Within DFT-r2SCAN, CsRbCaBr2Cl2 in Cmcm, orthorhombic is found to have a net spin moment of 0.00 Bohr magnetons per atom.